DFT results

Task: estimate the SOGGA result for a Ga substitutional on Sc in AlB2-type ScB2 (x_Ga = 5.56%).
Answer: density of electronic states g(E) within roughly 0.4 eV on either side of the Fermi level 0.277 states/eV per atom